r²SCAN+rVV10 with independent particles and HSE06's gap predicts that KGa3 in I-4m2 has a spread of the onset of absorption between polarisations of 0.14 eV, an electronic permittivity by independent particles of 24.33, a limiting solar efficiency of a film 500 nm thick of 15.7 % and an absorption coefficient at 589 nm of 46.23 per μm.
r²SCAN+rVV10 with independent particles and r²SCAN+rVV10's gap predicts that ZrO2 in P42/nmc (gap: own, wavelength: 589, thickness: 500) has a spread of the onset of absorption between polarisations of 0.38 eV, an absorption coefficient at 589 nm of 0.00 per μm, a limiting solar efficiency of a film 500 nm thick of 0.0 %, an electronic permittivity by independent particles of 5.12 and a Abbe number of 29.0. In experiments on ZrO2 (P42/nmc), the electronic permittivity is 4.9 (tetragonal, orientation average).
r²SCAN with independent particles and r²SCANh's gap gives Ba3ZnTiWO9 in P3m1 (gap: own, wavelength: 589, thickness: 500) a spread of the onset of absorption between polarisations of 0.03 eV, an absorption coefficient at 589 nm of 0.00 per μm, a limiting solar efficiency of a film 500 nm thick of 0.0 %, an electronic permittivity by independent particles of 4.70 and a Abbe number of 24.7.
r²SCAN with independent particles and r²SCANh's gap predicts that Ba2Ti6O11N2 in Cm (gap: own, wavelength: 589, thickness: 500) has a spread of the onset of absorption between polarisations of 0.26 eV, an absorption coefficient at 589 nm of 0.00 per μm, a limiting solar efficiency of a film 500 nm thick of 4.7 %, an electronic permittivity by independent particles of 5.52 and a Abbe number of 10.1.
r²SCAN with independent particles and HSE06's gap predicts that K2HgSnTe4 in I-42m (gap: HSE06, wavelength: 589, thickness: 500) has a spread of the onset of absorption between polarisations of 0.41 eV, an absorption coefficient at 589 nm of 8.83 per μm, a limiting solar efficiency of a film 500 nm thick of 18.5 % and an electronic permittivity by independent particles of 7.89.
r²SCAN with independent particles and r²SCANh's gap predicts that Ga2SnTe in I-42d (gap: own, wavelength: 589, thickness: 500) has a spread of the onset of absorption between polarisations of 0.05 eV, an absorption coefficient at 589 nm of 43.69 per μm, a limiting solar efficiency of a film 500 nm thick of 22.5 % and an electronic permittivity by independent particles of 14.11.
r²SCAN+rVV10 with independent particles and HSE06's gap gives HgIn4P4S in R3m a spread of the onset of absorption between polarisations of 0.12 eV, an electronic permittivity by independent particles of 8.90 and an absorption coefficient at 589 nm of 5.78 per μm.
r²SCAN with independent particles and HSE06's gap gives SiSe in Pnma a spread of the onset of absorption between polarisations of 0.74 eV, an electronic permittivity by independent particles of 14.11, a limiting solar efficiency of a film 30 nm thick of 3.51 % and an absorption coefficient at 589 nm of 26.17 per μm.